First-principles data

According to HSE06-D3(BJ)//r2SCAN+rVV10, the etch step (*NH)2(*O)SiF + HF(g) + NH3(g) → (*NH)2SiF2 + *OH + NH3(g) (HF breaking the Si-O back bond, with NH3 as the proton's relay; NH in place of two of the site's O neighbours) on (101) surface of α-cristobalite SiO₂ with a single-silanol density of 4.9 nm⁻² (cell area 1.63 nm²) (remark: r2SCAN+rVV10 missed its lab check on barriers; a higher saddle may lie on the way; a proton is already shared or passed in the adsorbed state; the products lie above the transition state; the saddle covers only a later part of the step) has an activation energy from the adsorbed state of 1.38 eV.

According to r2SCAN+rVV10, the etch step SF4(g) → 2 F (each on 1 In) + SF2 (on 1 As) (SF4 breaking its S-F bond) on clean InAs(110) (1.57 nm² supercell) (remark: not checked against measurements; the saddle may be that of another motion) has an activation barrier relative to the initial state of 0.09 eV, an apparent activation barrier relative to the separated reactants of -0.68 eV and a backward reaction barrier of 0.75 eV.

At the HSE06-D3(BJ)//r2SCAN+rVV10 level, the etch step (*Ge)Ge(OH)3 + HF(g) → *GeH + GeF(OH)3(g) (HF breaking the last Ge-Ge back bond; once the site has reacted with 2 H2O) on (100) germanium with a 2×1 dimer reconstruction and every dimer atom singly H-terminated (cell area 1.28 nm²) (remark: r2SCAN+rVV10 missed its lab check on barriers) shows an activation energy from the adsorbed state of 2.07 eV and a transition state energy ETS referenced to the free reactants of 1.54 eV.

According to ωB97M-V//r2SCAN+rVV10, the reaction CH3* + H* → CH4(g) (recombinative desorption) at two bonded surface atoms (C-CH3 and C-H) on diamond (110) face with all other surface sites capped by H atoms (1.07 nm² supercell) (remark: r2SCAN+rVV10 missed its lab check on barriers; a higher saddle may lie on the way; the saddle covers only part of the step) has an activation barrier from the start of the path of 3.55 eV and an activation energy of the reverse reaction starting from the adsorbed products of 1.34 eV.

According to r2SCAN+rVV10, the reaction O-Ta(NMe2)4* + H2O → O-Ta(NMe2)3(OH)* + HNMe2 (co-reactant's ligand exchange; following O-H* + Ta(NMe2)5 → O-Ta(NMe2)4* + HNMe2; the grafted Ta is bonded to one O and one OH of the surface) on hydroxylated monoclinic HfO₂(-111) with 2.3 terminal and 2.3 bridging OH/nm² (1.31 nm² supercell) (remark: this method missed its lab check on barriers; a barrierless path may exist; the barrier may be largely the molecule's release from another site) has an activation energy from the adsorbed state of 1.24 eV, a relative energy of the transition state (zero = separated reactants) of 0.15 eV and an activation energy of the reverse reaction starting from the adsorbed products of 0.58 eV.

At the RPBE//r2SCAN+rVV10 level, the ligand transfer F* + SiCl4 → Cl* + SiFCl3, which hands Cl to a top Ga atom (originally bonded to 5 F) on non-crystalline GaF₃ (1.39 nm² supercell) (remark: r2SCAN+rVV10 missed its lab check on barriers; one site of one small amorphous model) shows an activation energy from the adsorbed state of 0.44 eV, an apparent activation barrier relative to the separated reactants of 0.73 eV, an Ea,rev (from the adsorbed products) of 1.33 eV and an overall barrier height with desorption, max(Ej − Ei) for state j after state i of 0.73 eV.

According to HSE06-D3(BJ)//r2SCAN+rVV10 with a CCSD(T) cluster correction, the etch step (*Si)3SiCl + H2O(g) → (*Si)3Si(OH) + HCl(g) (H2O replacing Cl) on chlorine-terminated silicon (111) with one Si-Cl bond per top-layer atom (cell area 1.15 nm²) (remark: r2SCAN+rVV10 missed its lab check on barriers) has an activation energy from the adsorbed state of 1.29 eV, a transition state energy ETS referenced to the free reactants of 1.19 eV, a reverse barrier height measured from the adsorbed product state of 1.30 eV and an overall barrier height (greatest energy of any state above any preceding one, desorption steps included) of 1.29 eV.

At the r2SCAN+rVV10 level, the etch step CCl4(g) → CCl3 (near the surface, with no covalent bond to it) + Cl (on 2 In), where the CCl3 is held as a cation (CCl4 breaking its C-Cl bond) on bare bixbyite In2O3(111) (1.78 nm² cell) (remark: not checked against measurements) shows an activation energy from the adsorbed state of 0.62 eV, a transition state energy ETS referenced to the free reactants of -0.27 eV, a ΔE‡_rev of 0.22 eV and an effective barrier (largest energy rise from an earlier to a later state along the pathway) of 0.62 eV.

At the rev-vdW-DF2//r2SCAN+rVV10 level, the reaction O-AlMe2* + N2O → O-AlMe(OMe)* + N2 (oxidant's insertion; following O-H* + AlMe3 → O-AlMe2* + CH4; the grafted Al is bonded to one O and one OH of the surface) on hydroxylated α-Al₂O₃(0001) with 15.3 bridging OH/nm² (1.37 nm² supercell) (remark: not checked against measurements) shows an activation energy from the adsorbed state of 1.38 eV, a relative energy of the transition state (zero = separated reactants) of 1.08 eV, an activation energy of the reverse reaction starting from the adsorbed products of 4.27 eV and an overall kinetic barrier for reaction and desorption (largest cumulative climb between any state and a later one) of 1.38 eV.

At the RPBE//r2SCAN+rVV10 level, the etch step (*F)(*O)3ZnF → the surface without it + ZnF2(g) (ZnF2 leaving; once the site has reacted with 2 HF) on clean w-ZnO(10-10) (cell area 1.34 nm²) (remark: not checked against measurements; a higher saddle may lie on the way; it's only for a move to another site; the saddle may be that of another motion) shows an energy barrier of 2.11 eV, a reverse barrier height measured from the adsorbed product state of 0.82 eV and an overall barrier height (greatest energy of any state above any preceding one, desorption steps included) of 2.11 eV.

According to RPBE//r2SCAN+rVV10, the ligand transfer F* + AlCl2(CH3) → Cl* + AlFCl(CH3), which hands Cl to a top Mg atom (originally bonded to 5 F) on MgF₂ (110) surface (1.58 nm² supercell) (remark: r2SCAN+rVV10 missed its lab check on barriers; no saddle was found; the ligand ends on another atom) has an activation energy from the adsorbed state of 1.10 eV.

At the rev-vdW-DF2//r2SCAN+rVV10 level, the etch step *TaOF + *F → TaOF2(g) (the Ta is an adatom, and takes F from the terrace) on Ta(110) with a terrace F density of 0.8 per nm² (1.23 nm² supercell) (remark: not checked against measurements; a higher saddle may lie on the way; its electronic state is in doubt) shows an activation barrier of 0.67 eV.

At the r2SCAN+rVV10 level, the reaction Ti(OiPr)4 → Ti(OiPr)3* + OiPr* (dissociative adsorption) on bare monoclinic ZrO₂(-111) (cell area 1.33 nm²) (remark: this method missed its lab check on barriers; a higher saddle may lie on the way; the saddle covers only a later part of the step) shows an activation energy from the adsorbed state of 0.55 eV and a transition state energy ETS referenced to the non-interacting reactants of -3.30 eV.

According to r2SCAN+rVV10, the etch step (*N)2(*NH)SiF + HF(g) + NH3(g) → (*N)2SiF2 + *NH2 + NH3(g) (HF breaking the Si-N back bond (to *NH), with NH3 as the proton's relay) on amorphous Si3N4 with 4.3 NH2 and 4.3 NH per nm² (at the Si that starts bonded to F at 1.61, N at 1.70, N at 1.78 and N at 1.82 Å, whose 1.70 Å bond breaks, 1.16 nm² cell) (remark: this method missed its lab check on barriers; a barrierless path may exist; a higher saddle may lie on the way; its edge-sharing tetrahedra may be unusually reactive; one patch of a glass that a learned potential made; one site of one small amorphous model; other bonds change too; the saddle covers only a later part of the step; the saddle may be that of another motion; the surface is metastable, as it has a lower form) has an energy barrier measured from the path's initial state of 4.25 eV, a transition state energy ETS referenced to the free reactants of 1.06 eV and an overall barrier height (greatest energy of any state above any preceding one, desorption steps included) of 4.34 eV.